compound, symmetry, functional, remark, calculated band gap [eV]
PtPd3Se4S4, P-1, HSEsol, "doubtful: the step to a band edge, which was taken from another method's bands, may not hold here", 0.51
NbTaY2O8, Immm, DFT-HSE06, -, 3.76